Computed values

At the r2SCAN+rVV10 level, the AgIn2AsTe2(001) surface [I-4m2] (remark: may be polar) shows an E_surf of 0.90 J m-2.

At the HSE06 hybrid DFT level, AgTiF6 [P-1] shows a theoretical min. direct gap of 2.98 eV and a theoretical fundamental gap including spin–orbit effects of 2.93 eV.

At the HSE06 hybrid DFT level, KNOF2 [Pnma] shows a theoretical min. direct gap of 5.15 eV.

According to r2SCAN+rVV10, Li5Hf3Se8 [R-3m] has a ρ_calc of 6.30 g/cc, a decomposition energy ΔEd (compound minus competing phases) of 22 meV/atom, an E_coh per atom of 4.61 eV per atom and a DOS(EF) of 0.28 per eV per atom.